1. Ti<sub>2</sub>Ag in I4/mmm, (001) in-plane biaxial strain of -1%: EAM (force field) energy relative to the unstrained structure 1.040 meV/atom, half-trace of the in-plane stress tensor (compression negative) -0.968 GPa
2. RhCo in P-6m2, (0001) in-plane biaxial strain of +3%: PET-OMat-S (machine-learned potential) energy relative to the unstrained structure 23.02 meV/atom, half-trace of the in-plane stress tensor (compression negative) 9.163 GPa
3. Ni6AuCu2Sn3 in P-3m1, +2% biaxial strain in the (0001) plane: MACE-MPA-0 (machine-learned potential) energy relative to the unstrained structure 9.199 meV/atom, half-trace of the in-plane stress tensor (compression negative) 5.176 GPa
4. Zr4CAs4 in I4/mmm, -3.6% biaxial strain in the (001) plane, other dimensions held: PET-OMat-S (machine-learned potential) energy relative to the unstrained structure 44.51 meV/atom, half-trace of the in-plane stress tensor (compression negative) -8.047 GPa
5. BaTeF<sub>6</sub> in Fdd2, +1% uniaxial deformation along [010]: PET-OMat-S (machine-learned potential) energy relative to the unstrained structure 0.222 meV/atom, uniaxial stress σ (positive in tension) 0.423 GPa
6. ScTaPb<sub>2</sub>Ge<sub>2</sub> in C2, (100) in-plane biaxial strain of +1.5%: CHGNet 0.3.0 (machine-learned potential) energy relative to the unstrained structure 3.244 meV/atom, half-trace of the in-plane stress tensor (compression negative) 1.484 GPa
7. NaCl-type LaP, +2.4% biaxial strain parallel to (001), zero out-of-plane strain: DFT (PBE) energy relative to the unstrained structure 17.43 meV/atom, half-trace of the in-plane stress tensor (compression negative) 3.929 GPa
8. LiNbO3 in C2/m, +1% uniaxial strain along [010], other dimensions held: CHGNet 0.3.0+D3(BJ) (machine-learned potential) energy relative to the unstrained structure 0.506 meV/atom, uniaxial stress σ (positive in tension) 1.346 GPa
9. AuCuSn<sub>2</sub> in P-3m1, (0001) in-plane biaxial strain of +3%: PET-OMat-S (machine-learned potential) energy relative to the unstrained structure 14.13 meV/atom, half-trace of the in-plane stress tensor (compression negative) 3.416 GPa
10. Bi3Sb in R3m, +1% biaxial strain in the (0001) plane: PBEsol+D3(BJ) energy relative to the unstrained structure 2.035 meV/atom, half-trace of the in-plane stress tensor (compression negative) 0.846 GPa
11. Ge<sub>2</sub>Sb<sub>2</sub>Te<sub>5</sub> in Cm, +2.4% uniaxial deformation along [001]: DFT (PBEsol) energy relative to the unstrained structure 3.447 meV/atom, uniaxial stress σ (positive in tension) 1.457 GPa
12. RuCo<sub>4</sub>Si<sub>10</sub> in I4/mmm, (001) in-plane biaxial strain of -1%: PET-OMat-S (machine-learned potential) energy relative to the unstrained structure 1.668 meV/atom, half-trace of the in-plane stress tensor (compression negative) -1.915 GPa
13. Ti<sub>2</sub>TaCo<sub>6</sub>Al<sub>3</sub> in Pmm2, (001) in-plane biaxial strain of +0.5%: MACE-MPA-0 (machine-learned potential) energy relative to the unstrained structure 0.482 meV/atom, half-trace of the in-plane stress tensor (compression negative) 1.192 GPa
14. Ca<sub>2</sub>Pd<sub>2</sub>Ge in Fdd2, (100) in-plane biaxial strain of +1%: CHGNet 0.3.0 (machine-learned potential) energy relative to the unstrained structure 0.611 meV/atom, half-trace of the in-plane stress tensor (compression negative) 0.434 GPa
15. In<sub>2</sub>GaAlO<sub>6</sub> in Cm, (100) in-plane biaxial strain of +1%: DFT (PBE) energy relative to the unstrained structure 1.131 meV/atom, half-trace of the in-plane stress tensor (compression negative) 1.677 GPa
16. B2 LuAu in Pm-3m, -3% biaxial strain in the (111) plane, other dimensions held: PET-OMat-S (machine-learned potential) energy relative to the unstrained structure 28.49 meV/atom, half-trace of the in-plane stress tensor (compression negative) -7.512 GPa
17. TiWRu<sub>2</sub> in P4/mmm, (001) in-plane biaxial strain of -3%: DFT (PBE) (remark: doubtful) energy relative to the unstrained structure 30.20 meV/atom
18. WTiC in Pna2<sub>1</sub>, (001) in-plane biaxial strain of +1.5%: MACE-MPA-0 (machine-learned potential) energy relative to the unstrained structure 7.852 meV/atom, half-trace of the in-plane stress tensor (compression negative) 6.493 GPa
19. Mg<sub>10</sub>AlAs in Amm2, +2.4% axial strain along [010] at fixed cross-section: DFT (PBEsol) (remark: doubtful) energy relative to the unstrained structure 2.719 meV/atom
20. hexagonal Mg<sub>2</sub>Ni, (10-10) in-plane biaxial strain of +1.2%: EAM (force field) energy relative to the unstrained structure 1.278 meV/atom, half-trace of the in-plane stress tensor (compression negative) 0.868 GPa
21. ZrRuGe<sub>2</sub>Si<sub>2</sub> in C2, -1% uniaxial deformation along [010]: MACE-MPA-0 (machine-learned potential) energy relative to the unstrained structure 0.614 meV/atom, uniaxial stress σ (positive in tension) -1.269 GPa
22. trigonal Se, -2.25% axial strain along [11-20] at fixed cross-section: PBEsol+D3(BJ) (remark: doubtful: it relaxed to a cell whose proportions differ from the given one's by over 8%) energy relative to the unstrained structure 3.097 meV/atom, uniaxial stress σ (positive in tension) -1.642 GPa
23. IrPd2NiGe2 in P-4m2, +1.6% uniaxial strain along [001], other dimensions held: PET-MAD-S 1.6 (machine-learned potential) energy relative to the unstrained structure 3.715 meV/atom, uniaxial stress σ (positive in tension) 4.955 GPa
24. VFeBr<sub>6</sub>, nanosheet, isotropic in-plane strain of +0.8%: SevenNet-l3i5 (machine-learned potential) (remark: not the ground state) energy relative to the unstrained structure 0.540 meV/atom, mean in-plane stress (σ<sub>xx</sub> + σ<sub>yy</sub>)/2 (negative in compression) 0.234 N/m